Calculations on a 2D sheet of MgGeBr₆ [R3, #146] (1L) with PBE+D3(BJ) yield a CBM depth below vacuum of 5.51 eV.